crystal	symmetry	system	functional	remark	result
Sn3Ga2Cd2	P-1	-	hybrid DFT (HSE06)	-	density of states within about 0.4 eV of the Fermi energy 0.376 states/eV per atom
NbW3S6Te2	Imm2	on the lattice of W3VS6Te2	DFT (r2SCAN)	-	density of states within about 0.4 eV of the Fermi energy 0.282 states/eV per atom
W2Pd2AgAu	Imma	at 8 GPa	DFT (PBEsol)	-	density of states within about 0.4 eV of the Fermi energy 0.439 states/eV per atom
TcTlCsFCl5	P4_2mc	-	r²SCAN+SOC	-	density of states within about 0.4 eV of the Fermi energy 0.850 states/eV per atom; configurational energy (Imm2 ordering taken as zero) -3.087 meV per atom
NbMo3Se8	P-6m2	-	AM05+SOC	-	density of states within about 0.4 eV of the Fermi energy 0.241 states/eV per atom
Zr6FeCd5	Immm	at 6 GPa	hybrid DFT (HSE06)	-	density of states within about 0.4 eV of the Fermi energy 0.379 states/eV per atom
Nb5Si3	I4/mcm	+3% uniaxial strain along [100]	BEEF-vdW	-	density of states within about 0.4 eV of the Fermi energy 0.452 states/eV per atom
PbSn3Au2	Pn-3m	-	LAK	doubtful: the k-mesh, or the interpolation on it, may be too coarse	density of states within about 0.4 eV of the Fermi energy 0.519 states/eV per atom
As10Te3	R-3m	at 3 GPa	TM	-	density of states within about 0.4 eV of the Fermi energy 0.210 states/eV per atom
Pd9Fe2Hf	P4/mmm	+2% biaxial strain in the (110) plane	hybrid DFT (HSE06)	-	density of states within about 0.4 eV of the Fermi energy 0.319 states/eV per atom; spin polarisation near the Fermi level -15.96 %; largest on-site spin moment 3.901 Bohr magnetons
Nb6MoPd	Pmmm	-	vdW-DF-cx	-	density of states within about 0.4 eV of the Fermi energy 0.870 states/eV per atom
Al4AgCo2	R-3m	spins alternating (11-20) planes	DFT (PBEsol)	-	density of states within about 0.4 eV of the Fermi energy 0.662 states/eV per atom; largest on-site spin moment 0.099 Bohr magnetons; energy relative to the ferromagnetically initialized state 13.49 meV per Co atom
Cu2LuO4	I4_1/a	+2% uniaxial strain along [001], other dimensions held	DFT (r2SCAN)	-	density of states within about 0.4 eV of the Fermi energy 0.251 states/eV per atom; spin polarisation near the Fermi level 87.76 %; largest on-site spin moment 0.319 Bohr magnetons; ΔE vs. the undeformed cell 4.678 meV per atom; tension-positive uniaxial stress 7.825 GPa
AlBNSb	P3m1	-	DFT-LDA	-	density of states within about 0.4 eV of the Fermi energy 0.158 states/eV per atom
CdPt2Cr	P4/mmm	+1.2% uniaxial strain along [110]	DFT (r2SCAN)	-	density of states within about 0.4 eV of the Fermi energy 0.676 states/eV per atom; largest on-site spin moment 3.021 Bohr magnetons; ΔE vs. the undeformed cell 1.198 meV per atom; tension-positive uniaxial stress 1.796 GPa
SnY4PTe2	Imma	C2/m order with 46% unlike pairs	DFT (r2SCAN)	-	density of states within about 0.4 eV of the Fermi energy 0.301 states/eV per atom; energy measured from that of the P2/m ordering with an unlike-pair fraction of 46% 0.646 meV per atom